First-principles data

[RPBE at r2SCAN's lattice] 4H-SiC, B(C)-S(C) complex, 4H polytype, charge +1, Cs symmetry, atom: the defect's B, with 4 Si as neighbours: highest single-atom vibrational wavenumber with all other atoms frozen = 854 cm^-1